r2SCAN+D3(BJ)-ATM gives NaAg3Cl3Br in P4/mmm a calculated band gap of 1.41 eV.
PBEsol predicts that monoclinic La₂LuY₃Bi₆ in C2/m, No. 12 has a formation energy of -0.95 eV per atom.
PBEsol gives LiICl2 in R-3m (remark: doubtful: it relaxed to a cell whose proportions differ from the given one's by over 8%) a lowest optical phonon at the zone centre (negative if imaginary) of -143.4 cm⁻¹, a mean electronic relative permittivity of 2.969, a long-wavelength refractive index (mean over directions) of 1.723 and a birefringence (extraordinary less ordinary index) of 0.499.
DD-RSH-CAM gives MgHgSn2P4 in I-4 (+0.8% uniaxial strain along [001]) a calculated smallest direct gap of 1.274 eV.
PBEsol gives monoclinic NiAu₂Ag in Cm, No. 8 (remark: doubtful) an energy of mixing from Au3Ag and Ni3Ag in the Pmm2 structure of 41.10 meV/atom.
r²SCAN gives monoclinic Ca₃Ag₂Zn in P2/m, No. 10 a calculated band gap of 0.00 eV.
r²SCAN gives Zr2InAl in P4/mmm a resistivity times mean free path, ρλ (in the basal plane) of 9.684 10⁻¹⁶ Ω m² and a resistivity times mean free path, ρλ (along c) of 37.66 10⁻¹⁶ Ω m².
r²SCAN gives orthorhombic Ti₂GeSi₂ in Immm, No. 71 a formation energy of -0.47 eV per atom.
PBEsol predicts that indium antimonide-IV in Cmcm, No. 63 (+2.4% [001] uniaxial strain, lateral dimensions fixed) has a lowest optical phonon at the zone centre (negative if imaginary) of 15.62 cm⁻¹.
HISS gives orthorhombic ordered W₀.₅Mo₀.₅Ru in Pmmm, No. 47 a volume of 14.3 Å³ per atom.
HSE06 gives rhombohedral ordered In₀.₅Ga₀.₅P in R3̄m, No. 166 a formation energy of -0.25 eV per atom.
PBEsol gives rhombohedral SrTiN₂ in R3̄m, No. 166 a bulk modulus of 173 GPa.
r²SCAN gives orthorhombic Au₄Al in Cmmm, No. 65 a density of states within about 0.2 eV of the Fermi level of 0.271 states/eV per atom, a Drude plasma energy (mean over directions) of 7.476 eV and a resistivity times mean free path, ρλ (mean over directions) of 10.84 10⁻¹⁶ Ω m².
PET-OMat-S (machine-learned potential) gives tetragonal Au₂AgSb₂Sn in P4̄m2, No. 115 a shear modulus (Hill average) of 4.88 GPa, a Young's modulus (Hill average) of 14.29 GPa, an elastic constant C11 of 77.68 GPa, an elastic constant C12 of 71.33 GPa, an elastic constant C13 of 62.56 GPa and an elastic constant C33 of 74.09 GPa.
LDA predicts that orthorhombic WCo₂B₄ in Immm, No. 71 has a density of states within about 0.2 eV of the Fermi level of 0.237 states/eV per atom.
r²SCAN gives rhombohedral SnAs₂Se₄ in R3̄m, No. 166 a hole mass (harmonic mean over directions) of 0.234 m_e.
PBEsol gives trigonal ZrTa₂Rh₉ in P3̄m1, No. 164 a lowest optical phonon at the zone centre (negative if imaginary) of 101.3 cm⁻¹.
SevenNet-l3i5 (machine-learned potential) predicts that cubic LaGaF₆ in Fm3̄m, No. 225 has a lowest optical phonon at the zone centre (negative if imaginary) of 21.23 cm⁻¹.
optPBE-vdW predicts that KBr2 in R-3m has a volume of 44.1 Å³ per atom.
PBEsol predicts that orthorhombic Ba₂NaIn in Immm, No. 71 has a volume of 39.4 Å³ per atom.
r²SCAN predicts that rhombohedral In₄Ga₃N₇ in R3m, No. 160 has a hole mass (harmonic mean over directions) of 0.166 m_e.
HSE06+BSE predicts that rhombohedral thorium nitride fluoride in R3̄m, No. 166 (biaxial ε∥ = +0.75%, (0001) plane) (remark: doubtful) has a binding energy of the lowest direct exciton of 0.527 eV and a refractive index at 589 nm with excitons of 2.349.
PET-OMat-S (machine-learned potential) gives tetragonal LaNiAl₃ in I4mm, No. 107 a shear modulus (Hill average) of 43.99 GPa, a Young's modulus (Hill average) of 111.9 GPa, an elastic constant C11 of 138.9 GPa, an elastic constant C12 of 36.41 GPa, an elastic constant C13 of 65.24 GPa and an elastic constant C33 of 127.6 GPa.
rVV10 predicts that TiNb3S8 in R3m has a density of states within about 0.4 eV of the Fermi level of 0.630 states/eV per atom, a spin polarisation near the Fermi level of 9.57 %, a shear modulus (Hill average) of 24.26 GPa, a Young's modulus (Hill average) of 62.42 GPa, an elastic constant C11 of 159.0 GPa and an elastic constant C12 of 53.82 GPa.
r2SCAN+rVV10 predicts that Ge2SSe3 in P-3m1 (remark: doubtful: the gap is so narrow that the bands may be crossed or inverted) has a calculated smallest direct gap of 0.268 eV.
PBEsol predicts that triclinic AgCdVSO₃ in P1, No. 1 (keeping the AgZnVSO₃ lattice) has a mean distance to the nearest neighbour of 1.914 Å.
PBEsol gives orthorhombic AlBN₂ in Pmn2₁, No. 31 (at p = 4 GPa) a calculated band gap of 3.98 eV.
TASK gives rhombohedral Mg₄SnS₄Te in R3m, No. 160 a hole mass (harmonic mean over directions) of 1.210 m_e.
Stillinger-Weber (force field) gives HgZn3Se2Te2 in P3m1 (+3% uniaxial strain along [11-20], other dimensions held) an energy relative to the unstrained cell of 6.719 meV/atom and a uniaxial stress, positive in tension of 2.595 GPa.
PBEsol gives MnCo2Al in Fm-3m (-1.2% biaxial strain in the (111) plane) a volume of 10.9 Å³ per atom.
MS0 gives tetragonal TiVCo₂Sb₂ in P4̄m2, No. 115 a volume of 16.4 Å³ per atom.
HSE06 gives orthorhombic ordered In₀.₂₅Al₀.₇₅P₀.₇₅Sb₀.₂₅ in Pmm2, No. 25 a volume of 23.7 Å³ per atom.